Computed values

crystal	symmetry	system	theory	remark	result
Cd5Zn2S6Se	R3m	neutral Cd vacancy (site 2 of 5), 42-atom cell, from the pure elements	HSE06	doubtful: it includes the strain energy of another functional's geometry	E_form 5.20 eV
triclinic Pb₃Sn₃S₄Se₂	P-1	Ga_Sn (next to 3 S and 3 Se), 1 of 9 replaced	r2SCAN	doubtful: the cells may differ in a second way, such as a distortion that only some of them made, so their differences needn't come from the stated change	a-axis length 4.232 Å; b 8.459 Å; lattice parameter c 9.444 Å; average distance from the dopant site to its 6 nearest neighbors 2.868 Å; volume change per atom 1.172 %
Sn3As2S6	P-3	-	MACE-MPA-0 (machine-learned potential)	-	ΔE_f -0.25 eV atom⁻¹
Cu₂Al₅	-	(101)-oriented film, thickness ~8 Å, Pt replacing the outermost Cu atoms	HSE06	-	theoretical bandgap energy 0.00 eV
trigonal Sn₃Ge₃Se₅Te	P3m1	Sb_Sn (site 2 of 3), 1 of 9 replaced	r2SCAN	-	substitutional energy 1.20 eV
hexagonal Mg₃CuAl₃Ge₂(10-10) surface	P-62m	t_film = 17.4 Å	HSE06	-	workfunction 3.91 eV
ScAgCr2O8	I-4m2	V substituting for Cr (site 2 of 2), 1 in 6	r²SCAN+rVV10	-	net spin magnetisation per cell 1 μB; highest spin moment of any atom 0.279 μB
tetragonal Ca₂Cu₄PtGe₃	P-4m2	Pt_Ge⁰ (4-fold site), 30-atom supercell, elemental reference states	MS1	doubtful: it includes the strain energy of another functional's geometry	E_form -0.11 eV
monoclinic Y₂VIrRh₂	C2/m	-	LDA	doubtful: it includes the strain energy of another functional's geometry	energy relative to the composition-weighted average of Y₂VIr₃ and Y₂VRh₃ in their R-3m forms -5.295 meV/atom
monoclinic Y₆P₅Bi	C2/m	-	HSE06	-	theoretical bandgap energy 0.00 eV
tetragonal CaRh₂Ge₂(100) surface	I4/mmm	t_film = 4.1 Å	HSE06	-	electronic density of states near the Fermi level (within about 0.2 eV) 0.518 states/eV per atom
Mg2Cd2S3Se	Cm	(010) surface, 4.1 Å film	PET-OMat-S (machine-learned potential)	-	surface energy σ 0.33 J m-2